DFT results

W5Ta3Mo (Imm2, No. 44) / OFR2 (remark: doubtful: it includes the strain energy of another functional's geometry) / energy of mixing from W5Mo4 and W5Ta4 in the I4/mmm structure -37.90 meV/atom